First-principles data

At the hybrid DFT (HSE06) level, substitutional N on an O site near the amorphous SiO2/amorphous InGaZnO4 interface (a-SiO2 side, 5.5 Å from interface 1, site with 2 Si nearest neighbors) (remark: one site in one model; this method missed its lab check) shows an isotropic 14N hyperfine splitting constant of the atom bearing the most spin density, in the +2 charge state of 40.1 MHz.